DFT results

Calculations on AgAlSi<sub>2</sub>O<sub>6</sub> [C2/c, No. 15] with r²SCAN yield an elastic constant (C46) of 15.3 GPa.
Calculations on Ti<sub>8</sub>Au<sub>2</sub>C<sub>3</sub>N<sub>3</sub> [P-3m1, No. 164] with r²SCAN yield an elastic constant (C11) of 412 GPa, an elastic constant (C12) of 121 GPa, an elastic constant (C13) of 122 GPa, an elastic constant (C33) of 396 GPa, an elastic constant (C44) of 88.8 GPa and an elastic constant (C14) of -1.6 GPa.
With r²SCAN, we obtain for Cu<sub>2</sub>InTeS<sub>2</sub> [Cc, No. 9] an elastic constant (C11) of 107 GPa, an elastic constant (C12) of 51.9 GPa, an elastic constant (C13) of 49.1 GPa, an elastic constant (C22) of 108 GPa, an elastic constant (C23) of 43.8 GPa and an elastic constant (C33) of 109 GPa.
Calculations on BiSc(BO3)2 [R-3] with r²SCAN yield an elastic constant (C11) of 293 GPa, an elastic constant (C12) of 120 GPa, an elastic constant (C13) of 109 GPa, an elastic constant (C33) of 163 GPa, an elastic constant (C44) of 63.7 GPa and an elastic constant (C14) of 26.9 GPa.
Calculations on La5P4F [I4] with r2SCAN+rVV10 yield an elastic constant (C16) of -16.1 GPa.
Calculations on La<sub>2</sub>AgO<sub>4</sub> [I4/mmm, No. 139] with r²SCAN yield an elastic constant (C11) of 274 GPa, an elastic constant (C12) of 127 GPa, an elastic constant (C13) of 55.5 GPa, an elastic constant (C33) of 189 GPa, an elastic constant (C44) of 28.7 GPa and an elastic constant (C66) of 93.6 GPa.
Calculations on MgAl4S7 [Pmn21] with r²SCAN yield an elastic constant (C11) of 71.8 GPa, an elastic constant (C12) of 12.5 GPa, an elastic constant (C13) of 12.1 GPa, an elastic constant (C22) of 63.9 GPa, an elastic constant (C23) of 0.7 GPa and an elastic constant (C33) of 60.5 GPa.
Calculations on C<sub>16</sub>H<sub>12</sub>N<sub>2</sub>NiO<sub>5</sub> [P-1, No. 2] with r2SCAN+rVV10 yield an elastic constant (C11) of 20.0 GPa, an elastic constant (C12) of 11.9 GPa, an elastic constant (C13) of 10.8 GPa, an elastic constant (C22) of 25.0 GPa, an elastic constant (C23) of 12.1 GPa and an elastic constant (C33) of 29.1 GPa.
Calculations on Sc8GaS4 [I4/m] with r²SCAN yield an elastic constant (C11) of 139 GPa, an elastic constant (C12) of 51.9 GPa, an elastic constant (C13) of 51.8 GPa, an elastic constant (C33) of 161 GPa, an elastic constant (C44) of 54.8 GPa and an elastic constant (C66) of 38.5 GPa.
Calculations on Ca<sub>3</sub>Hf<sub>2</sub>ZrN<sub>6</sub> [C2/m, No. 12] with r²SCAN yield an elastic constant (C46) of 3.1 GPa.
With r2SCAN+U, we obtain for Rb<sub>3</sub>V<sub>3</sub>O<sub>8</sub> [P-3m1, No. 164] an elastic constant (C11) of 144 GPa, an elastic constant (C12) of 60.3 GPa, an elastic constant (C13) of 25.1 GPa, an elastic constant (C33) of 78.6 GPa, an elastic constant (C44) of 17.1 GPa and an elastic constant (C14) of -5.1 GPa.
Calculations on Cu<sub>4</sub>O(PO<sub>4</sub>)<sub>2</sub> [P-1, No. 2] with r²SCAN yield an elastic constant (C44) of 26.0 GPa, an elastic constant (C55) of 72.3 GPa, an elastic constant (C66) of 29.3 GPa, an elastic constant (C14) of -6.1 GPa, an elastic constant (C15) of -12.7 GPa and an elastic constant (C16) of -10.8 GPa.
With r2SCAN+rVV10, we obtain for bulk Janus 3R-MoSeS an elastic constant (C11) of 209 GPa, an elastic constant (C12) of 53.2 GPa, an elastic constant (C13) of 13.8 GPa, an elastic constant (C33) of 46.2 GPa, an elastic constant (C44) of 17.0 GPa and an elastic constant (C14) of 4.1 GPa.
With r²SCAN, we obtain for CuAuF<sub>5</sub> [P-1, No. 2] an elastic constant (C45) of 6.6 GPa, an elastic constant (C46) of -0.4 GPa and an elastic constant (C56) of 3.8 GPa.
With r2SCAN+rVV10, we obtain for C<sub>15</sub>H<sub>17</sub>ClN<sub>2</sub>O [P-1, No. 2] an elastic constant (C11) of 21.6 GPa, an elastic constant (C12) of 6.4 GPa, an elastic constant (C13) of 7.2 GPa, an elastic constant (C22) of 32.3 GPa, an elastic constant (C23) of 12.9 GPa and an elastic constant (C33) of 38.0 GPa.
Calculations on Ru3Rh5 [Pmm2] with r²SCAN yield an elastic constant (C11) of 518 GPa, an elastic constant (C12) of 188 GPa, an elastic constant (C13) of 186 GPa, an elastic constant (C22) of 573 GPa, an elastic constant (C23) of 188 GPa and an elastic constant (C33) of 504 GPa.
With r²SCAN, we obtain for TaRh2Cu [P4/mmm] an elastic constant (C11) of 360 GPa, an elastic constant (C12) of 164 GPa, an elastic constant (C13) of 214 GPa, an elastic constant (C33) of 361 GPa, an elastic constant (C44) of 142 GPa and an elastic constant (C66) of 139 GPa.
With r²SCAN, we obtain for La2AuGe [P21/m] an elastic constant (C44) of 40.3 GPa, an elastic constant (C55) of 16.2 GPa, an elastic constant (C66) of 28.5 GPa, an elastic constant (C15) of -3.6 GPa, an elastic constant (C25) of 7.1 GPa and an elastic constant (C35) of 5.5 GPa.
With r2SCAN+U, we obtain for K<sub>2</sub>Mn(SO<sub>4</sub>)F<sub>3</sub> [P2<sub>1</sub>/c, No. 14] an elastic constant (C46) of 1.2 GPa.
With r²SCAN, we obtain for Ga<sub>3</sub>Sn<sub>4</sub> [C2/m, No. 12] an elastic constant (C11) of 83.1 GPa, an elastic constant (C12) of 37.2 GPa, an elastic constant (C13) of 43.9 GPa, an elastic constant (C22) of 84.8 GPa, an elastic constant (C23) of 45.7 GPa and an elastic constant (C33) of 77.0 GPa.
Calculations on YPd<sub>3</sub>Au<sub>2</sub> [Cmmm, No. 65] with r²SCAN yield an elastic constant (C44) of 58.8 GPa, an elastic constant (C55) of 66.0 GPa and an elastic constant (C66) of 64.2 GPa.
With r2SCAN+rVV10, we obtain for cubic perovskite CsCdBr3 [Pm-3m] an elastic constant (C11) of 58.4 GPa, an elastic constant (C12) of 18.8 GPa and an elastic constant (C44) of 13.3 GPa.
With r²SCAN, we obtain for VMo<sub>5</sub> [Cmmm, No. 65] an elastic constant (C44) of 94.6 GPa, an elastic constant (C55) of 162 GPa and an elastic constant (C66) of 94.1 GPa.
With r²SCAN, we obtain for Hf<sub>3</sub>SnC [Cmcm, No. 63] an elastic constant (C11) of 256 GPa, an elastic constant (C12) of 106 GPa, an elastic constant (C13) of 98.3 GPa, an elastic constant (C22) of 164 GPa, an elastic constant (C23) of 110 GPa and an elastic constant (C33) of 289 GPa.
Calculations on FeNiSi2 [Cm] with r²SCAN yield an elastic constant (C11) of 451 GPa, an elastic constant (C12) of 135 GPa, an elastic constant (C13) of 137 GPa, an elastic constant (C22) of 256 GPa, an elastic constant (C23) of 156 GPa and an elastic constant (C33) of 353 GPa.
With r²SCAN, we obtain for Ta<sub>2</sub>P [Pnnm, No. 58] an elastic constant (C44) of 151 GPa, an elastic constant (C55) of 133 GPa and an elastic constant (C66) of 92.1 GPa.
Calculations on Sb3AsSe6 [P21/m] with r2SCAN+rVV10 (remark: elastically unstable) yield an elastic constant (C44) of 0.7 GPa, an elastic constant (C55) of 12.9 GPa, an elastic constant (C66) of 20.2 GPa, an elastic constant (C15) of 8.1 GPa, an elastic constant (C25) of 3.8 GPa and an elastic constant (C35) of -3.8 GPa.
Calculations on HfZr2CoRh2Al3 [Amm2] with r²SCAN yield an elastic constant (C44) of 63.0 GPa, an elastic constant (C55) of 83.4 GPa and an elastic constant (C66) of 87.2 GPa.
With r2SCAN+rVV10, we obtain for C<sub>14</sub>H<sub>16</sub>CdN<sub>2</sub>O<sub>6</sub>S [C2/c, No. 15] an elastic constant (C44) of 4.5 GPa, an elastic constant (C55) of 5.4 GPa, an elastic constant (C66) of 11.6 GPa, an elastic constant (C15) of -3.2 GPa, an elastic constant (C25) of -2.1 GPa and an elastic constant (C35) of -7.8 GPa.
Calculations on Ca4AlSn3 [Pmm2] with r²SCAN yield an elastic constant (C11) of 88.2 GPa, an elastic constant (C12) of 19.6 GPa, an elastic constant (C13) of 24.3 GPa, an elastic constant (C22) of 74.4 GPa, an elastic constant (C23) of 20.1 GPa and an elastic constant (C33) of 83.7 GPa.
Calculations on YTiIr<sub>2</sub>Ga [I-4m2, No. 119] with r²SCAN yield an elastic constant (C11) of 172 GPa, an elastic constant (C12) of 140 GPa, an elastic constant (C13) of 139 GPa, an elastic constant (C33) of 249 GPa, an elastic constant (C44) of 17.0 GPa and an elastic constant (C66) of 58.2 GPa.
Calculations on LaSc<sub>2</sub>O<sub>4</sub> [Cmcm, No. 63] with r²SCAN yield an elastic constant (C44) of 93.9 GPa, an elastic constant (C55) of 84.2 GPa and an elastic constant (C66) of 105 GPa.